Computed values

We ran LDA on r2SCAN+rVV10 geometries on a free-standing (001) film of 2 cation layers cut from polar orthorhombic (Pca21) ZrO2 (polar axis c, with 2 H2O taken up on each face per 27 Å² cell, faces named by its polarization as cut) (remark: not checked against measurements; the film left that phase as it relaxed, and what it became depends on the search; sensitive to the arrangement of H) and found that its vacuum level at the polarization's positive face minus that at its negative face is 0.00 eV. When a slab model of the orthorhombic Pca21 Hf0.5Zr0.5O2 (111) surface (free-standing, 5 cation layers) (polar axis along c, alternating Hf and Zr planes, 3 H2O adsorbed on each surface and 1 H⁺ transferred from the positive to the negative surface per 45 Å² cell) is calculated with r2SCAN on r2SCAN+rVV10 geometries (remark: not checked against measurements; sensitive to the arrangement of H), the vacuum level at the polarization's positive face minus that at its negative face is 0.99 eV. When a slab model of the orthorhombic Pca21 HfO2 (101) surface (free-standing, 8 cation layers) (c-axis polarization, 1 HCl added to each side of the slab, in-plane cell area 36 Å²) is calculated with LDA on r2SCAN+rVV10 geometries (remark: not checked against measurements; it may have no barrier to the lower form; sensitive to the arrangement of H; only metastable), the vacuum level at the polarization's positive face minus that at its negative face is -2.05 eV. When a free-standing (0001) film of 7 cation layers cut from wurtzite (P63mc) GaN (bare) is calculated with r2SCAN on r2SCAN+rVV10 geometries (remark: not checked against measurements; unsure, as the film's gap is nearly or fully closed in r2SCAN+rVV10), the vacuum level at the polarization's positive face minus that at its negative face is -2.30 eV. When a free-standing (0001) film of 10 cation layers cut from wurtzite (P63mc) AlN (2×2 cell, with 3 × (F⁻ added on the positive face and H⁺ added on the negative face) per 33 Å² cell) is calculated with LDA on r2SCAN+rVV10 geometries (remark: not checked against measurements; sensitive to the arrangement of H), the vacuum level at the polarization's positive face minus that at its negative face is 6.38 eV.